Task: estimate the r2SCAN result for monoclinic CuInSn [C2/m].
Answer: 3d-projected local density of states at the Fermi level per eV per copper atom 0.081, 5s-projected local density of states at the Fermi level per eV per indium atom 0.11, 5p-projected local density of states at the Fermi level per eV per indium atom 0.37, 5s-projected local density of states at the Fermi level per eV per tin atom 0.091 and 5p-projected local density of states at the Fermi level per eV per tin atom 0.35